Calculated properties

crystal	symmetry	case	functional	remark	result
the reaction Si3H8* → SiH3SiH2SiH2* + H* on Ni/Si-terminated NiSi(111) precovered with 1.9 (EtCp) per nm²	-	1.54 nm² cell	harmonic transition-state theory on rev-vdW-DF2	this method missed its lab check on clean surfaces' barriers; a lower path, on which other bonds change too, may exist	decadic logarithm of the forward rate coefficient in s⁻¹ at 200 °C 5.8; decadic logarithm of the forward rate coefficient in s⁻¹ at 300 °C 6.9; decadic logarithm of the forward rate coefficient in s⁻¹ at 400 °C 7.7; log10 of the site-normalized backward rate constant in s⁻¹ at unit coverages, 300 °C -2.7; log10(sr) at 300 °C, with sr the reactive sticking coefficient without blocking by the layer -5.0
thermal ALD of Ti5Si3 on Si/Ti-terminated Ti5Si3(0001) from TiCpCl3, then SiH4, then H2	-	doses: 10 Pa for 2 s then 100 Pa for 10 s then 100 Pa for 10 s, with 5 s purges	a mean-field microkinetic model on r2SCAN+rVV10//rev-vdW-DF2 (worse than guessing on published processes)	this model missed its lab check; the model has no sink for the precursor's carbon, so any that stays limits growth; no growth of Ti5Si3; that may be false, as this functional puts deposition too far uphill; not yet steady	net growth per cycle (GPC) of Si at 200 °C 0.018 atoms/nm²; net growth per cycle (GPC) of Ti at 200 °C 0.0085 atoms/nm²
PtAl2	Fm-3m, cubic	Cd on the Pt site	DFT-r2SCAN	-	Bader charge on Cd -2.03 e; atomic magnetic moment of cadmium 0 μ_B; relaxation volume 9.1 Å^3; shortest Cd-Al interatomic distance 2.71 Å
otherwise H-covered diamond(111)	-	reaction B(CH3)3(g) → B(CH3)2* + CH3* (dissociative adsorption) at two neighbouring top atoms (bare C and bare C), 0.88 nm² cell	ωB97M-V//r2SCAN+rVV10	r2SCAN+rVV10 missed its lab check on barriers; a spin crossing wasn't calculated; a structure isn't fully relaxed; its electronic state is in doubt	apparent activation energy (TS relative to the separated reactants) -0.37 eV